First-principles data

Formula, System, Theory, Remark, Shortest bond length Al-O [Å], Longest bond length Al-O [Å], Bond length Al-H [Å]
"bare, unpassivated (0001) surface of the α polymorph of Al₂O₃", "surface Al atom (bonded to 3 O and H; 0.3 Å above the adsorbate-free surface's top heavy atom; one of 2 alike) beside reacted SiH4 (split into SiH3 (on Al and O) and H (on Al)), coverage 0.73 per nm²", r2SCAN+rVV10, other products may be lower, 1.71, 1.72, 1.78